crystal; method; remark; E_th (thermochemical, 0 K) [eV]
the gas-phase ion-pair formation e⁻ + WF4(OH) → WF3(OH)⁺ + F⁻ + e⁻; r²SCAN-D4//ωB97X-D3(BJ); not checked against measurements; 9.80